DFT results

## C on Si's site near the interface of nitrided SiO2 on the polar faces of 4H-SiC, 1.1 Å into the 4H-SiC from interface 2, the C face, (000-1), of 4H-SiC against nitrided SiO2, at a site bonded to 2 C + 2 N
TASK results
remark: one site in one model; one charge is only metastable; its depth differs with its charge; the same calculation in HSE06 missed its lab check
Fermi level above the 4H-SiC VBM at which charge states -2 and -4 have equal formation energy: 3.59 eV
Fermi level above the 4H-SiC VBM at which charge states -3 and -4 have equal formation energy: 3.61 eV